formula	symmetry	case	measured	method	result
ordered Ag₂ZnBr₃.₅Cl₀.₅	No. 215	-	-	r2SCAN meta-GGA	theoretical density 5.25 g/cc; energy relative to competing phases 27 meV atom⁻¹; energy of cohesion 2.50 eV/atom
RuO2	Pnma	-	RuO2 (P42/mnm): cohesive energy 5.02 eV per atom (heats of formation); RuO2 (tetragonal, P42/mnm): density 6970 kg/m³ (298 K)	r²SCAN+rVV10	theoretical density 6.45 g/cc; energy relative to competing phases 128 meV atom⁻¹; energy of cohesion 5.24 eV/atom; N(EF) 0.24 per eV per atom
La₁₉Ni₁₁O₄₀	No. 1	-	-	r²SCAN+U	theoretical density 6.88 g/cc; energy relative to competing phases 31 meV atom⁻¹
MgHf₁₄N₁₄Cl₁₄	No. 148	-	-	r2SCAN meta-GGA	theoretical density 7.14 g/cc; energy relative to competing phases 49 meV atom⁻¹; energy of cohesion 6.16 eV/atom; N(EF) 0.09 per eV per atom
Cs₆Pb₅InBr₁₈	No. 4	-	-	r²SCAN+rVV10	theoretical density 4.85 g/cc; energy relative to competing phases 30 meV atom⁻¹; energy of cohesion 3.10 eV/atom
AlP₆N₁₁	No. 12	-	-	r²SCAN+rVV10	theoretical density 3.45 g/cc; energy of cohesion 4.97 eV/atom
Rb₃BiO₃	No. 198	-	-	r2SCAN meta-GGA	theoretical density 5.03 g/cc; energy relative to competing phases -98 meV atom⁻¹; energy of cohesion 3.34 eV/atom
NaMn₇Ir₆As	No. 129	-	-	r2SCAN meta-GGA	theoretical density 12.35 g/cc; energy relative to competing phases 20 meV atom⁻¹; energy of cohesion 5.11 eV/atom; N(EF) 0.44 per eV per atom
Ti10C9N	P4/m	-	-	r2SCAN meta-GGA	theoretical density 4.96 g/cc; energy relative to competing phases 0 meV atom⁻¹; energy of cohesion 7.10 eV/atom; N(EF) 0.15 per eV per atom
ZnB144O23	Cm	no spin	-	r2SCAN meta-GGA	theoretical density 2.68 g/cc; energy of cohesion 6.37 eV/atom
Th₃Sc₃Zr₄Pt₇Au₃Pb₇Sn₃	No. 160	-	-	r²SCAN+rVV10	theoretical density 11.62 g/cc; energy relative to competing phases 36 meV atom⁻¹; energy of cohesion 5.63 eV/atom
4Hb-tantalum(IV) sulfide	-	-	TaS2 (trigonal): density 7.16 g/cm³ (powder, x-ray diffraction)	optB86b-vdW	theoretical density 7.14 g/cc; energy relative to competing phases -5 meV atom⁻¹; N(EF) 0.53 per eV per atom
Li2Ag11Te2	P-3	-	-	r2SCAN meta-GGA	theoretical density 7.89 g/cc; energy of cohesion 2.76 eV/atom; N(EF) 0.27 per eV per atom
MnCu₇	No. 225	-	-	r2SCAN meta-GGA	theoretical density 8.72 g/cc; energy relative to competing phases 37 meV atom⁻¹; energy of cohesion 3.80 eV/atom; N(EF) 0.33 per eV per atom
FeNiAl₂	No. 225	-	-	r2SCAN meta-GGA	theoretical density 5.91 g/cc; energy of cohesion 4.57 eV/atom; N(EF) 0.307 per eV per atom
MgHfSe₃	No. 162	-	-	r2SCAN meta-GGA	theoretical density 6.13 g/cc; energy of cohesion 4.59 eV/atom
NaSr₄SiS₄	No. 111	-	-	r2SCAN meta-GGA	theoretical density 3.25 g/cc; energy relative to competing phases 42 meV atom⁻¹; energy of cohesion 4.41 eV/atom
Sr₈O₇	No. 225	-	-	r²SCAN+rVV10	theoretical density 4.82 g/cc; energy relative to competing phases 64 meV atom⁻¹; energy of cohesion 5.14 eV/atom
FeGe16Si6O44(PO4)	C2	-	-	HSEsol	theoretical density 3.80 g/cc; energy relative to competing phases 86 meV atom⁻¹
Hf₂Zr₂WC₅	No. 194	-	-	DFT (PBEsol)	theoretical density 10.93 g/cc; energy relative to competing phases 21 meV atom⁻¹; N(EF) 0.09 per eV per atom
ditantalum carbide	No. 186	-	Ta2C (phase not stated): density 15.1 g/cm³ (298 K, specific gravity relative to water)	r2SCAN meta-GGA	theoretical density 14.95 g/cc; N(EF) 0.251 per eV per atom
ordered Na₀.₅Li₀.₅B₆C	No. 74	-	-	r2SCAN meta-GGA	theoretical density 2.63 g/cc; energy relative to competing phases 3 meV atom⁻¹; energy of cohesion 5.99 eV/atom
Y₈(CN₂)₃N₆	No. 162	-	-	HSE06 hybrid DFT	theoretical density 4.44 g/cc; energy relative to competing phases 82 meV atom⁻¹
Y₇Co₆Al₅	No. 12	-	-	r2SCAN meta-GGA	theoretical density 5.36 g/cc; energy relative to competing phases 19 meV atom⁻¹; energy of cohesion 4.50 eV/atom; N(EF) 0.62 per eV per atom